cubic gallium(III) antimonide, -3% biaxial strain in the (110) plane by HSE06 hybrid DFT → calculated energy gap 0.72 eV [experimental value: unstrained GaSb (cubic, F-43m): band gap = 0.7 eV (300 K)]
Rb2CaCdF6 (Fm-3m) by HSE06 hybrid DFT → calculated energy gap 7.18 eV
Sn2TiSe4S2 (C2/m) by HISS → calculated energy gap 0.81 eV
HfTi2NbN4 (Pmm2) by HSE12+SOC → calculated energy gap 0.00 eV
tin monocarbide (P42/mnm), +1% uniaxial strain along [001] by DFT (PBEsol) → calculated energy gap 0.97 eV
Cs3Au2I (P4/mmm) by DFT (PBEsol) → calculated energy gap 1.53 eV
InAl2N3 (P-3m1) by HSE06 hybrid DFT → calculated energy gap 3.83 eV
Hg3HfTi2N6 (C2/m) by WC (remark: doubtful: the gap is so narrow that the bands may be crossed or inverted) → calculated energy gap 0.12 eV
TeOS (P21/m) by r2SCAN meta-GGA → calculated energy gap 1.81 eV
CuSnAs (P63mc) by HSEsol → calculated energy gap 0.00 eV
Sc2InS (C2/m) by HSE06 hybrid DFT → calculated energy gap 0.00 eV
LiScSe2 (R-3m) by HSE06 hybrid DFT → calculated energy gap 2.02 eV
magnesium dibromide (I-42d) by HSE06 hybrid DFT → calculated energy gap 5.50 eV [experimental value: MgBr2 (P-3m1): band gap = 8.2 eV]
SrCaS4 (P2/c) by HSE06 hybrid DFT → calculated energy gap 2.66 eV
BaCd2Sb (P4mm) by r2SCAN meta-GGA → calculated energy gap 0.00 eV
Co4CuAgAl2 (Cmmm), +3% biaxial strain in the (001) plane by DFT (PBEsol) → calculated energy gap 0.00 eV
Li2YScS4 (P2/m) by DFT (PBEsol) → calculated energy gap 1.49 eV
BePbSSe (R3m) by DFT (PBEsol) → calculated energy gap 0.79 eV
Sc2Se2Te (Immm), +0.5% biaxial strain in the (100) plane by HSE12 → calculated energy gap 1.73 eV
Ga2Al3P5 (Cm) by DD-RSH-CAM → calculated energy gap 2.28 eV
Ag2ZnPbS2Te2 (Fmm2) by r2SCAN+SOC → calculated energy gap 0.00 eV
Al3InS2Se4 (P1) by DFT (PBEsol) → calculated energy gap 1.78 eV
RuSn (Pm-3m), on the lattice of RuAl by r2SCAN+rVV10 → calculated energy gap 0.00 eV
Pt4Ni6LiAu (I4/mmm), on the lattice of Pt4Pd6LiAu by HSE12s → calculated energy gap 0.00 eV
Ba4GeP (P4/mmm), +3.6% shear strain between [110] and [001] by OFR2 → calculated energy gap 0.00 eV
Ti3Si (I4/mmm), on the lattice of Ti3Ge by HSE06 hybrid DFT → calculated energy gap 0.00 eV
Tl2NaIrF6 (Fm-3m) by DD-r2SCANH → calculated energy gap 5.54 eV
tellurium (R-3) by HSE06 hybrid DFT → calculated energy gap 1.17 eV [experimental value: Te (hexagonal, P3121): band gap = 0.32 eV (electrical conductivity)]
TiS2 (Cm) by HISS (remark: doubtful) → calculated energy gap 0.96 eV [experimental value: TiS2 (P-3m1): band gap = 0.2 eV (approximate, degenerate semiconductor)]
Sn2GeSiAs4 (I-42m) by r2SCAN+SOC → calculated energy gap 0.00 eV
Ag2TiCl6 (R-3) by DSH → calculated energy gap 3.96 eV
Hf2Al (I4/mmm) by DFT-LDA → calculated energy gap 0.00 eV